First-principles data

| Formula | System | Method | Remark | Isotropic HFCC of ²⁹Si [MHz] | Anisotropic part b of the silicon-29 hyperfine interaction (where A∥ = a + 2b) [MHz] |
|---|---|---|---|---|---|
| Si | vanadium interstitial, charge 0, spin 5/2, about Td symmetry, nucleus: Si with 4 Si at 2.36 Å, 6.09 Å from the atom with the most spin, mean of 24 alike | r²SCAN on HSE06 geometries | the ground state is unsure; the isotropic part lacks core polarization | -2.54 | -0.16 |